Computed values

With r²SCAN, we obtain for a slab model of the (100) surface of CaSn4Se6 (about 9 Å thick, orientation given in the ordered crystal's axes, with sulfur in place of the outermost selenium) an electron work function of 4.9 eV. Calculations on the ScHfIr2 (110) surface (space group P4/mmm) (11.0-Å-thick slab) with HSE06 yield an electron work function of 4.3 eV.